First-principles data

We ran HSE06 on Rh replacing Mg in MgO (magnesium oxide) (charge -1, spin 1, about Oh symmetry, nucleus: Rh with 6 O at 2.28 Å, part of the defect and with the most spin) (remark: transition-metal guests' couplings missed their lab check; the orbital term is left out, and may be large) and found that its smallest-magnitude principal value of the ¹⁰³Rh hyperfine tensor is 70.2 MHz, its rhodium-103 principal hyperfine constant of middle magnitude is 70.2 MHz, its principal component of the ¹⁰³Rh A tensor largest in absolute value is 70.2 MHz and its core-polarization contribution to the ¹⁰³Rh Fermi-contact hyperfine term is 16.2 MHz.